Calculated properties

An In atom (bonded to 6 O; to 5 O without the defect; 2.37 Å from the defect) at interstitial H (charge -1; as a hydroxyl; nearest metals In at 2.4 Å, In at 2.5 Å, In at 2.6 Å, Ga at 2.8 Å and In at 3.1 Å) in indium gallium oxide (amorphous, 2 In per 1 Ga) was studied in HSE06 on r2SCAN geometries (remark: such values missed their lab check, which had only other elements; a learned potential made the glass; the structure isn't a minimum in HSE06; it may ionize in a larger cell; metals trap two of the electrons, and in HSE06 such forms are almost never as stable as charge +1), where its ¹¹⁵In C_Q equals 191 MHz.
Within r2SCAN with semicore states, an In atom (bonded to 5 O at 2.09 to 2.22 Å) in amorphous InGaZnO_x (In/Ga/Zn molar ratio 2/2/1) (pristine, quenched model 4) (remark: such values missed their lab check, which had only other elements; a learned potential made the glass) is found to have a ¹¹⁵In C_Q of 136 MHz.
An In atom (bonded to 4 O; 3.45 Å from the defect) at an O vacancy (charge +2; the missing O was bonded to 1 In, 1 Ga and 1 Zn; nearest metals In at 2.3 Å, Zn at 2.5 Å, Ga at 2.7 Å, In at 3.4 Å and In at 3.5 Å) in amorphous In-Ga-Zn oxide (In:Ga:Zn = 1:1:4) was studied in DFT-r2SCAN (remark: such values missed their lab check, which had only other elements; a learned potential made the glass), where its ¹¹⁵In C_Q equals 285 MHz and its ηQ equals 0.35.
An In atom (bonded to 5 O; 3.63 Å from the defect) at an O vacancy holding two H (charge 0; as two H on metals; the missing O was bonded to 1 In and 2 Ga; nearest metals Ga at 1.9 Å, Ga at 2.0 Å, In at 2.2 Å, In at 3.5 Å and Ga at 3.7 Å) in amorphous In-Ga oxide (In:Ga = 1:1) was studied in DFT-r2SCAN (remark: such values missed their lab check, which had only other elements; a learned potential made the glass), where its ¹¹⁵In C_Q equals -184 MHz and its ηQ equals 0.34.
Within LAK on r2SCAN geometries, an In atom (bonded to 5 O; to 6 O without the defect; 2.52 Å from the defect) at an O vacancy (charge +2; the missing O was bonded to 2 In and 1 Zn; nearest metals In at 2.5 Å, Zn at 2.6 Å, In at 2.7 Å, Ga at 3.3 Å and Ga at 3.6 Å) in InGaZnO₄ (amorphous, low density, 4.75 g/cm³) (remark: such values missed their lab check, which had only other elements; a learned potential made the glass; the structure isn't a minimum in HSE06; includes a lasting rearrangement of the glass) is found to have a ¹¹⁵In C_Q of -124 MHz.
Within LAK on r2SCAN geometries, an In atom (bonded to 5 O; 3.78 Å from the defect) at an O vacancy holding one H (charge +1; as H on metal; the missing O was bonded to 1 In and 2 Ga; nearest metals Ga at 1.8 Å, In at 1.9 Å, Ga at 2.2 Å, Ga at 3.6 Å and Ga at 3.7 Å) in amorphous InGaZnO_x (In/Ga/Zn molar ratio 1/2/1) (remark: such values missed their lab check, which had only other elements; a learned potential made the glass; includes a lasting rearrangement of the glass) is found to have a ¹¹⁵In C_Q of 201 MHz.
An In atom (bonded to 4 O; to 5 O without the defect; 2.71 Å from the defect) at an O vacancy (charge +2; the missing O was bonded to 4 In; nearest metals In at 1.8 Å, In at 2.3 Å, In at 2.7 Å, In at 2.7 Å and In at 3.4 Å) in indium zinc oxide (amorphous, 1 In per 1 Zn) was studied in DFT-r2SCAN (remark: such values missed their lab check, which had only other elements; a learned potential made the glass; the structure isn't a minimum in HSE06; includes a lasting rearrangement of the glass), where its ¹¹⁵In C_Q equals -154 MHz and its ηQ equals 0.60.
Within LAK on r2SCAN geometries, an In atom (bonded to 5 O; to 6 O without the defect; 2.31 Å from the defect) at an O vacancy (charge +2; the missing O was bonded to 2 In, 1 Ga and 1 Zn; nearest metals Zn at 1.9 Å, In at 2.3 Å, In at 2.5 Å, Ga at 2.5 Å and Ga at 3.6 Å) in amorphous InGaZnO_x (In/Ga/Zn molar ratio 10/1/1) (remark: such values missed their lab check, which had only other elements; a learned potential made the glass) is found to have a ¹¹⁵In C_Q of 314 MHz.